Calculated properties

merenskyite (PdTe2) / GGA-PBE / lattice constant a 4.103 Å / lattice constant c 5.214 Å / density 7.901 g/cm³ / mean distance to the nearest neighbour 2.738 Å / shortest distance between two atoms 2.738 Å; vs measured: a = 4.037, c = 5.126 Å (Cd(OH)2 type, 293 K, X-ray powder diffraction), density 8.3 g/cm³ (Cd(OH)2 (C6) type, single crystal, X-ray density)